Simulation summary

According to r2SCAN+rVV10, a surface O atom (bonded to 2 Hf; accepting an H bond from O; 0.4 Å below the surface's top heavy atom; one of 4 alike) of aminated m-HfO₂(001) with 3.8 bridging NH₂/nm² and 3.8 bridging OH/nm² (remark: the surface is metastable, as it has a lower form) has a shortest O-Hf bond distance of 1.98 Å, an O-Hf bond length (max) of 2.02 Å and a H···acceptor distance of the hydrogen bond accepted from O of 1.71 Å.